Computed values

Calculations on the titanium interstitial in β-silicon nitride (spin-polarized, total moment 2 μB at charge state 0 and 1 μB at charge state -1, not the lowest-energy structure but a metastable one at charge state 0) with HSE (remark: one charge is never the lowest (negative U)) yield a mass-weighted displacement ΔQ between charge states 0 and -1 of 2.78 amu^½ Å and a maximum atomic displacement between charge states 0 and -1 of 0.36 Å.

With ωB97M-V//r2SCAN+rVV10, we obtain for AlMe3 adsorbed on AlN(10-10), with one OH on each top Al and one H on each top N (undissociated, 1.08 molecules/nm²) (remark: not checked against measurements; the surface is metastable, as it has a lower form) an E(adsorbate/surface) − E(surface) − ½E(Al2Me6) of -0.92 eV.

Calculations on SiCl4 on Ge(100)(2×1) with a single SH and a single H on each dimer, the SH groups aligned on one side of the row (undissociated, 0.78 molecules/nm²) with RPBE-D3//r2SCAN+rVV10 (remark: not checked against measurements) yield an Ead (negative values indicate attraction to the surface) of -0.32 eV.

Calculations on yttrium-doped wurtzite AlN (4.17% of cation sites) (zero external stress, random alloy modelled by one Al46Y2N48 SQS, no domain walls) with DFT-LDA (remark: not checked against measurements) yield a piezoelectric tensor component e33 of 1.74 C/m², a piezoelectric tensor component e31 of -0.69 C/m², a piezoelectric tensor component e15 of -0.39 C/m² and a clamped-film piezoelectric coefficient e31,f of -1.29 C/m².

With r²SCAN, we obtain for an In atom (bonded to 6 O; 3.54 Å from the defect) at an O vacancy (charge 0; the missing O was bonded to 2 In, 1 Ga and 1 Zn; nearest metals In at 1.8 Å, Zn at 1.9 Å, Ga at 2.2 Å, In at 2.7 Å and Zn at 3.2 Å) in glassy InGaZnO4 (remark: such values missed their lab check, which had only other elements; a learned potential made the glass) a nuclear quadrupole interaction constant C_Q(¹¹⁵In) of -231 MHz and a quadrupolar asymmetry parameter ηQ of 0.47.

With vdW-DF2, we obtain for SiF2 on bare CoSi2(111) terminated by a Si-Co-Si trilayer (undissociated, 0.91 molecules/nm²) a min. d(Si–Co), adsorbate Si to surface Co of 2.22 Å.

Calculations on the reaction O-[C8H11O2Si]* + MoCl5 → O-MoCl4* + [C8H11O2Si]Cl at a full inhibitor layer of trimethoxy(phenyl)silane (bound by SiPh(OMe)3 + H* → SiC8H11O2* + CH4O; 2.1 per nm²), less one molecule per cell, on amorphous SiO2 with 4.1 OH per nm² (1.45 nm² cell, gas at 10 Pa) with transition-state theory on optB88-vdW//r2SCAN+rVV10 (remark: not checked against measurements; one patch of a glass that a learned potential made; the reference layer relaxed to a lower form; the slab has a lower form; with estimated vibrations) yield a log10 of the first-order rate constant for reaction of the adsorbed species, in s⁻¹, at 400 °C of -5.3.

Calculations on substitutional Ni on Si sites at the (011) twin boundary in C54 TiSi2 (solute loading 3.53 atoms nm⁻², a the shortest axis, c the longest) with r²SCAN yield a shortest Ni–Si interatomic distance of 2.26 Å, a shortest Ni–Ti interatomic distance of 2.55 Å, a QTAIM (Bader) atomic charge of the Ni solute of -0.62 e and a change in grain boundary normal expansion with respect to the clean boundary of -0.03 Å.

With r²SCAN, we obtain for ZrO2:Al (Pca2₁, 6.25% cation-site substitution, 1.56% of O sites vacant for charge balance) ((111) film, -1% biaxial strain, one Zr30Al2O63 SQS, lowest-barrier unconstrained switching path found, 32 f.u.) (remark: not checked against measurements; the polar phase is strongly distorted) an activation barrier for ferroelectric switching of 14.6 meV per formula unit.

With HSE06 (partly with r2SCAN force constants) + T-matrix and Boltzmann transport, we obtain for fluorine on the nitrogen site in c-boron nitride (N_defect = 1e20 cm^-3, charge state +2, free-carrier scattering omitted) (remark: the same calculation in r2SCAN missed its lab check on dopants that give free carriers; the defect's scattering is probably a little low) a drop in κ_lat at room temperature of 49 % and a 1/κ_defective − 1/κ_pristine at room temperature of 1.1 m K/kW.

Calculations on trigonal Au3In2 (P-3m1) (structure optimized with r2SCAN) with GGA-PBEsol (remark: the lattice has imaginary phonons at 295 K in one or more functionals) yield a (ρ₀λ)_a, constant mean free path of 11.7 ×10⁻¹⁶ Ω m², a product of bulk resistivity and electron mean free path for current along c, with constant mean free path of 14.1 ×10⁻¹⁶ Ω m² and a ρλ product (constant mean free path, from the direction-averaged conductivity) of 12.4 ×10⁻¹⁶ Ω m².

Calculations on the reaction H* + H* → H2(g) (recombinative desorption) at two bonded surface atoms (Ga-H and N-H) on otherwise clean GaN(10-10), with one In atom in the nearest like top site that isn't bonded to the site (surface supercell of 1.32 nm²) with transition-state theory on ωB97M-V//r2SCAN+rVV10 (remark: r2SCAN+rVV10 missed its lab check on barriers) yield a log10 of the rate coefficient for crossing the barrier, in s⁻¹, at 700 °C of 0.2, a log10 of the rate coefficient for crossing the barrier, in s⁻¹, at 900 °C of 2.4 and a log10 of the rate coefficient for crossing the barrier, in s⁻¹, at 1100 °C of 4.1.